Computed values

Calculations on Ba2S6VZr (P-3m1, trigonal) with GGA-PBE yield a magnetic moment of 0.06 μB/atom.